Computed values

[PBEsol on HSE06 geometries] gallium(III) nitride (GaN), Cd_Ga-Zn_Ga associate, charge -1, spin 1/2, about C1 symmetry, nucleus: Ga with 4 N at 1.92 to 1.95 Å, 1.92 Å from the atom with the most spin (remark: the isotropic part lacks core polarization): isotropic ⁶⁹Ga hyperfine coupling a = -53.3 MHz, axial ⁶⁹Ga hyperfine coupling b (A∥ = a + 2b) = -2.06 MHz
[DD-PBE0 on HSE06 geometries] zinc-blende GaP in F-43m, Mg on Ga's site next to interstitial H, charge -1, spin 1/2, about Cs symmetry, nucleus: Ga with 4 P at 2.37 to 2.49 Å, with the most spin (remark: this charge is never the stable one; the isotropic part lacks core polarization): isotropic ⁶⁹Ga hyperfine coupling a = 1458 MHz, axial ⁶⁹Ga hyperfine coupling b (A∥ = a + 2b) = 43.9 MHz
[PBEsol on HSE06 geometries] β-gallia, C_O-Sn_Ga associate, charge 0, spin 1/2, on the Ga site with 6 O at a mean 2.00 Å and the O site with 3 Ga at a mean 1.87 Å, about Cs symmetry, nucleus: Ga with 6 O at 1.95 to 2.11 Å, 3.36 Å from the atom with the most spin (remark: this charge is never the stable one; the isotropic part lacks core polarization): isotropic ⁶⁹Ga hyperfine coupling a = -8.06 MHz, axial ⁶⁹Ga hyperfine coupling b (A∥ = a + 2b) = 0.39 MHz
[DD-PBE0 on HSE06 geometries] gallium(III) arsenide (GaAs), Si_As-Vac_As associate, charge +1, spin 1/2, about Cs symmetry, nucleus: Ga with 3 As at 2.40 Å, 4.34 Å from the atom with the most spin, mean of 2 alike (remark: this charge is never the stable one; the isotropic part lacks core polarization): isotropic ⁶⁹Ga hyperfine coupling a = 19.4 MHz, axial ⁶⁹Ga hyperfine coupling b (A∥ = a + 2b) = 13.8 MHz
[r2SCAN on HSE06 geometries] indium gallium zinc oxide (InGaZnO₄) in P2/m, W_Ga defect, Ga and Zn ordered in rows, charge +1, spin 1, about Cs symmetry, nucleus: Ga with 4 O at 1.88 to 1.90 Å, 3.19 Å from the atom with the most spin (remark: the isotropic part lacks core polarization; in a test radical the isotropic part was over 25% off the all-electron value): isotropic ⁶⁹Ga hyperfine coupling a = 172 MHz, axial ⁶⁹Ga hyperfine coupling b (A∥ = a + 2b) = 2.10 MHz